Calculated properties

[r²SCAN+rVV10 with HSE06 band edges] NbAs(001) (I41md) on a Cu2HgGeS4(001) (I-42m) substrate (remark: this method failed a lab check: a barrier's change between two metals on one substrate): electron barrier height = 0.416 eV, hole barrier height = 0.667 eV
[r²SCAN+rVV10] film of W(110) on baddeleyite-type HfO2(111) (remark: this method failed a lab check: a work of adhesion's change between two substrates): work of separation (WoS) = 1.75 J m-2, work of adhesion (lesser of the work of separation and twice the metal surface energy) = 1.75 J m-2, contact angle (CA) = 124 deg